the gas-phase dissociative ionization e⁻ + PH2(vinyl) → PH(vinyl) + H⁺ + 2 e⁻; r2SCAN-D4//ωB97X-D3(BJ) (remark: not checked against measurements); minimum energy thermochemically required for the reaction at 0 K 16.63 eV
the gas-phase dissociative electron attachment e⁻ + AlHFCl → AlFCl + H⁻; PBE0-D3(BJ)//ωB97X-D3(BJ) (remark: not checked against measurements); minimum energy thermochemically required for the reaction at 0 K 2.81 eV
electron-induced dipolar dissociation of gaseous RuF₂(NH₂) into F⁻ and RuF(NH₂)⁺; PBE0-D3(BJ)//ωB97X-D3(BJ) (remark: not checked against measurements; a ground state's spin is unsure); minimum energy thermochemically required for the reaction at 0 K 9.26 eV
gas-phase EI fragmentation pathway BF₂(NH₂) + e⁻ → BF(NH₂) + F⁺ + 2e⁻; PBE0-D3(BJ)//ωB97X-D3(BJ) (remark: not checked against measurements); minimum energy thermochemically required for the reaction at 0 K 24.53 eV
gas-phase EI fragmentation pathway ScOBr + e⁻ → ScO + Br⁺ + 2e⁻; CCSD(T)//ωB97X-D3(BJ) (remark: not checked against measurements; some of this molecule's thresholds have a large triples correction); minimum energy thermochemically required for the reaction at 0 K 15.81 eV
the gas-phase dissociative ionization e⁻ + Ga(NMe2)3 → Ga(NMe2)2 + NMe2⁺ + 2 e⁻; ωB97M-V//ωB97X-D3(BJ) (remark: not checked against measurements; a ground state's spin is unsure; the ion is taken intact, though it has a lower isomer); minimum energy thermochemically required for the reaction at 0 K 11.99 eV
gas-phase electron-impact dissociative ionization e + CH₂CHO → HCO⁺ + CH₂ + 2e, parent molecule: vinoxy radical; ωB97M-V//ωB97X-D3(BJ) (remark: not checked against measurements); minimum energy thermochemically required for the reaction at 0 K 12.47 eV
gas-phase ion-pair formation e⁻ + Cu(nacnac)(PH3) → Cu(PH3)⁻ (as loosely held pieces) + nacnac⁺ (rearranged) + e⁻, nacnac: N,N'-dimethyl-2,4-pentanediiminato; ωB97M-V//ωB97X-D3(BJ) (remark: not checked against measurements); minimum energy thermochemically required for the reaction at 0 K 7.70 eV
dissociative (e,2e) ionization of gas-phase BH(NH₃) to NH₃⁺ and neutral BH; ωB97M-V//ωB97X-D3(BJ) (remark: not checked against measurements; a ground state's spin is unsure); minimum energy thermochemically required for the reaction at 0 K 10.79 eV
gas-phase reaction e + CH₂CHO → CHCHO⁺ + H + 2e with rearrangement of the fragment ion, parent molecule: vinoxy radical; PBE0-D3(BJ)//ωB97X-D3(BJ) (remark: not checked against measurements); minimum energy thermochemically required for the reaction at 0 K 11.08 eV
gas-phase dissociative ionization e⁻ + Nb(OEt)5 → Nb(OEt)4⁺ + OEt + 2 e⁻; PBE0-D3(BJ)//ωB97X-D3(BJ) (remark: not checked against measurements; a structure keeps a stray imaginary mode); minimum energy thermochemically required for the reaction at 0 K 8.39 eV
electron-induced ion-pair dissociation of gaseous TiCl₃(NH₃) into NH₃⁺ and TiCl₃⁻; ωB97M-V//ωB97X-D3(BJ) (remark: not checked against measurements); minimum energy thermochemically required for the reaction at 0 K 9.23 eV
gas-phase EI fragmentation pathway NbOCl₃ + e⁻ → NbOCl₂ + Cl⁺ + 2e⁻; B2GP-PLYP-D3(BJ)//ωB97X-D3(BJ) (remark: not checked against measurements); minimum energy thermochemically required for the reaction at 0 K 17.44 eV
gas-phase dissociative electron attachment e⁻ + GeMe3 → GeMe2 + CH3⁻; CCSD(T)//ωB97X-D3(BJ) (remark: not checked against measurements; a structure keeps a stray imaginary mode); minimum energy thermochemically required for the reaction at 0 K 2.00 eV
gas-phase dissociative ionization e⁻ + IrCp(CO)(NH3) → Ir(CO)(NH3) + Cp⁺ + 2 e⁻; ωB97M-V//ωB97X-D3(BJ) (remark: not checked against measurements); minimum energy thermochemically required for the reaction at 0 K 11.25 eV
the gas-phase dissociative electron attachment e⁻ + InH(NEt2) → InH + NEt2⁻; B2GP-PLYP-D3(BJ)//ωB97X-D3(BJ) (remark: not checked against measurements); minimum energy thermochemically required for the reaction at 0 K 0.45 eV